First-principles data

Q: What does r2SCAN+rVV10 give for the etch step (*Si)2(*SiH)SiF + F2(g) → (*Si)(*SiH)SiF2 + *SiF (F2 breaking the Si-Si back bond) on Si(100)-(2×1):H with one H on each dimer atom (cell area 1.18 nm²)?
A: The ZPE correction to the reaction energy (separated reactants → product) is 0.07 eV.